DFT results

CaAl₂Se₄ (I4̄2m)
functional: r2SCAN
volume per atom: 28.6 Å^3/atom

Ca₂YSe₃ (C2/m)
functional: PBEsol
volume per atom: 24.2 Å^3/atom